Simulation summary

pristine (001) facet of m-HfO2, surface Hf atom (bonded to 6 O, and to F of the adsorbate; 1.2 Å below the adsorbate-free surface's top heavy atom) beside intact adsorbed BF3, areal coverage of 0.95 per square nanometer; r2SCAN on r2SCAN+rVV10 geometries (remark: the surface is metastable, as it has a lower form; partly dissociated, with a bond stretched by over 18%; at best metastable, as a reacted form is lower; a bond of the surface opens); Bader atomic charge q(Hf) in the electronic ground state: 2.64 e; final-state Bader charge of Hf, including the core-hole charge: 2.79 e